We ran r2SCAN on an ordered alloy with Ge substituting for 1 of 8 Al atoms in AlN in P63mc (hexagonal wurtzite, P3m1-symmetric Al7GeN8 cell with no net charge, shear deformation in the (10-10)[-12-10] system, otherwise stress-free) (remark: run without spin, though a magnetic state lies lower at the highest stress) and found that its distance between the Al-N neighbours that the load stretches most (at 14% shear strain) is 1.954 Å, its distance between the Al-N neighbours that the load stretches most (at 17.5% shear strain) is 1.962 Å, its distance between the Al-N neighbours that the load stretches most (at 21% shear strain) is 1.968 Å, its distance between the Al-N neighbours that the load stretches most (at 24.5% shear strain) is 1.972 Å and its distance between the Al-N neighbours that the load stretches most (at 28% shear strain) is 1.972 Å.